Computed values

Q: What does DFT (r2SCAN) give for the (001) surface of YNiSi₂ (space group #63) (YNiSi₂-terminated, with YNiSi₂ beneath)?
A: The outward relaxation of surface Y atoms relative to the slab center is -0.03 Å, the outward relaxation of surface Ni atoms relative to the slab center is -0.01 Å and the outward relaxation of surface Si atoms relative to the slab center is 0.04 Å.

Q: What does DFT (r2SCAN) give for the (001) surface of La₅Ge₆ (space group #65) (terminated by a half-occupied layer of La₂Ge₄, with La₃Ge₂ beneath)?
A: The outward relaxation of surface La atoms relative to the slab center is -0.19 Å and the outward relaxation of surface Ge atoms relative to the slab center is -0.32 Å.